Calculated properties

r2SCAN ΔSCF on r2SCAN+rVV10 geometries predicts that a surface Ir atom (bonded to 9 Ir, and to 2 O of the adsorbate; 0.1 Å above the adsorbate-free surface's top heavy atom) beside the adsorbed product of the step O2 → O* + O* (O2 dissociates at its O-O bond) on bare Ir(111) (coverage 0.98 per nm²) (remark: the product may have lower forms) has a BE(Ir 4f7/2) relative to the Fermi edge with single-line experimental calibration of 60.82 eV, an Ir 4f7/2 relative binding energy (substrate line set to zero) of 0.01 eV, an Ir 4f7/2 core-level shift excluding final-state screening, relative to the same line of the substrate of -0.01 eV and an Ir 4f7/2 final-state shift vs. the substrate line of 0.02 eV.